First-principles data

1. TiSi3C4 (space group P3m1, No. 156), [11-20] axis strained uniaxially by -4.5%: GFN1-xTB (tight binding) cell volume per atom 11.1 Å³/atom
2. PdReTe4 (space group P-3m1, No. 164), at 6 gigapascals: rev-vdW-DF2 unit-cell parameter a 3.872 Å, c-axis lattice parameter 10.71 Å, ρ 9.585 g/cc, mean distance to the closest neighbouring atom 2.667 Å, minimum distance from Te to its nearest neighbors 2.651 Å, d_max from Te to its first coordination shell 2.682 Å
3. Pd2NiGe2Si (space group P-4m2, No. 115): DFT (PBEsol) cell volume per atom 14.5 Å³/atom
4. PbS2 (lead disulfide) (space group I4/mcm, No. 140), under biaxial strain of -0.5% in the (100) plane: SevenNet-l3i5 (machine-learned potential) strain energy Es 0.201 meV/atom, average in-plane stress (σxx + σyy)/2 (tensile > 0) -0.268 GPa